hydroxylated m-HfO$_2$($\bar{1}$11) termination (per nm²: 2.3 terminal OH, 2.3 μ-OH, 2.3 H$_2$O), O atom (bonded to H and C; accepting an H bond from O, donating 2 H bonds to O) of intact adsorbed acetylacetone (enol), coverage 0.76 per nm² by PBEsol ΔSCF on r²SCAN+rVV10 geometries (remark: its lab check passed, but had no case like this; at best metastable, as a reacted form is lower) => O 1s BE (vs. E$_{vac}$ of the adsorbate-free surface, one-point calibration to experiment) 539.10 eV, ΔE$_B$(O 1s) relative to the substrate line 4.22 eV
clean ($\bar{1}$11)-oriented monoclinic ZrO$_2$ surface, surface O atom (bonded to 2 Zr, and to Ta of the adsorbate; 0.1 Å above the adsorbate-free surface's top heavy atom) beside intact adsorbed Ta(NMe2)5, coverage 0.75 per nm² by r²SCAN ΔSCF on r²SCAN+rVV10 geometries (remark: its lab check passed, but had no case like this; partly dissociated, with a bond stretched by over 18%) => O 1s BE (vs. E$_{vac}$ of the adsorbate-free surface, one-point calibration to experiment) 534.99 eV, ΔE$_B$(O 1s) relative to the substrate line -0.16 eV, initial-state contribution to the O 1s core-level shift relative to the substrate peak -0.15 eV, final-state contribution to the O 1s core-level shift relative to the substrate peak -0.01 eV
hydroxylated alpha-phase Al$_2$O$_3$ (0001) with 15.3 × 10¹⁴ bridging OH groups per cm², surface O atom (bonded to 2 Al, and to Al of the adsorbate; accepting an H bond from O; level with the adsorbate-free surface's top heavy atom) beside the adsorbed product of the step O-AlMe2* → O-Al(CH2)* + CH4 (earlier: AlMe3 monomer binds at O-H and loses Me as CH4), coverage 0.73 per nm² by HSE06 ΔSCF on r²SCAN+rVV10 geometries (remark: its lab check passed, but had no case like this; the product may have lower forms) => O 1s BE (vs. E$_{vac}$ of the adsorbate-free surface, one-point calibration to experiment) 533.66 eV, ΔE$_B$(O 1s) relative to the substrate line -0.50 eV
α-cristobalite SiO2(101) with 4.9 single silanols per nm², surface O atom (bonded to Si, and to Ga of the adsorbate; 0.3 Å below the adsorbate-free surface's top heavy atom) beside the adsorbed product of the step O-GaEt2* → O-GaHEt* + CH2=CH2 (earlier: GaEt3 binds at O-H and loses Et as C2H6), coverage 0.61 per nm² by PBEsol ΔSCF on r²SCAN+rVV10 geometries (remark: its lab check passed, but had no case like this; the product may have lower forms) => O 1s BE (vs. E$_{vac}$ of the adsorbate-free surface, one-point calibration to experiment) 536.44 eV, ΔE$_B$(O 1s) relative to the substrate line -1.50 eV
fluorinated wurtzite ZnO(10$\bar{1}$0) (F coverage 11.9 nm⁻²), O atom (bonded to C, and to Zn of the surface; accepting an H bond from O) of intact adsorbed acetylacetone (enol), coverage 0.75 per nm² by HSE06 ΔSCF on r²SCAN+rVV10 geometries (remark: its lab check passed, but had no case like this; the surface is metastable, as it has a lower form; at best metastable, as a reacted form is lower; a bond of the surface opens) => O 1s BE (vs. E$_{vac}$ of the adsorbate-free surface, one-point calibration to experiment) 538.92 eV, ΔE$_B$(O 1s) relative to the substrate line 1.67 eV